Computed values

r2SCAN on r2SCAN+rVV10 geometries predicts that a free-standing (101) film of 6 cation layers cut from tetragonal (P42/nmc) ZrO2 (indexed on a 3.6 × 3.6 × 5.2 Å cell, with 2 H2O taken up on each face, doped with 1 La for Zr and 1 interstitial H per 45 Å² cell, dopants in the outermost cation layer) (remark: the same calculation in r2SCAN+rVV10 missed its lab check; includes a lasting rearrangement of the host) has a relative energy of La at this site vs. the film center (negative if more stable here) of -1.596 eV per La.

r2SCAN on r2SCAN+rVV10 geometries predicts that a free-standing (001) slab of monoclinic (P21/c) Hf₀.₅Zr₀.₅O₂ with 6 cation layers (Hf and Zr in alternate planes, 2×1 cell, bare, doped with 1 La for Hf and 1 F for O per 53 Å² cell, dopants in the second cation layer at the face with the lower vacuum level before doping) (remark: the same calculation in r2SCAN+rVV10 missed its lab check) has a relative energy of La at this site vs. the film center (negative if more stable here) of -0.292 eV per La.

LDA on r2SCAN+rVV10 geometries predicts that an unsupported (101) thin film of I41/amd anatase TiO₂ with a thickness of 6 metal-atom layers ((2×1) slab cell, clean, 2 La-for-Ti substitution and 1 V_O per 39 Å² surface unit cell, dopants in the surface cation plane) (remark: the same calculation in r2SCAN+rVV10 missed its lab check) has a relative energy of La at this site vs. the film center (negative if more stable here) of -0.395 eV per La.

LDA on r2SCAN+rVV10 geometries gives an unsupported 6-cation-layer (010) slab cleaved from ferroelectric o-HfO₂ (Pca21) (polar axis c, 2×1 cell, bare, doped with 1 La for Hf and 1 interstitial H per 53 Å² cell, dopants in the outermost cation layer at the face with the higher vacuum level before doping) (remark: the same calculation in r2SCAN+rVV10 missed its lab check) a relative energy of La at this site vs. the film center (negative if more stable here) of -1.804 eV per La.

PBEsol on r2SCAN+rVV10 geometries predicts that a freestanding (111)-oriented cubic fluorite CeO₂ (Fm-3m) film 6 cation layers thick ((1×2) slab cell, clean, 2 La-for-Ce substitution and 1 V_O per 102 Å² surface unit cell, dopants in the surface cation plane) (remark: the same calculation in r2SCAN+rVV10 missed its lab check) has a relative energy of La at this site vs. the film center (negative if more stable here) of -0.512 eV per La.